CH3C(C)O* dissociation into CH3CO* and C* on Ru(0001) / RPBE//rev-vdW-DF2 (remark: not checked against measurements) / reaction energy (each species adsorbed separately): -0.12 eV
AlMe2Cl adsorbed on bare rutile TiO2(110), molecularly adsorbed at 0.87 per nm² / RPBE-D3//r2SCAN+rVV10 (remark: not checked against measurements; depends on the slab's thickness; counts from the monomer, though the vapour can be largely dimers) / adsorption energy (negative if bound): -1.73 eV